rSCAN run on Ru₇Rh (Amm2, orthorhombic) finished: density of states within about 0.2 eV of the Fermi level = 0.832 states/eV per atom
PET-OMAD-S (machine-learned potential) run on magnesium germanium nitride (R3m, rhombohedral), P = 15 GPa finished: lowest optical phonon at the zone centre (negative if imaginary) = 128.8 cm⁻¹
GLLB-SC run on TiGeN₂O (Cc, monoclinic), sheared by +1.5% between the [001] and [100] axes finished: calculated band gap = 4.44 eV
GFN1-xTB (tight binding) run on WMo3S8 (P-6m2), +1% biaxial strain in the (0001) plane (remark: doubtful: it relaxed to a cell whose proportions differ from the given one's by over 8%) finished: hole mass (harmonic mean over directions) = 0.835 m_e, energy relative to the unstrained cell = 2.145 meV/atom, mean in-plane stress, positive in tension = 1.935 GPa